Calculated properties

Crystal, Space group, System, Functional, E_vac − E_VBM [eV]
Al6 As2 P3 Sb1(1 0 0), "C2, No. 5", 12.0-Å-thick slab, PBEsol, 5.29
CdI2-type tin diselenide, -, "freestanding sheet, layer count 5", PBE+D3(BJ), 5.81